With r2SCAN+rVV10 and r2SCAN, we obtain for Sc(NH3)Cl3 in P-1 a Fröhlich polaron coupling constant for holes of 5.30 and an Eb (hole polaron) of 213 meV.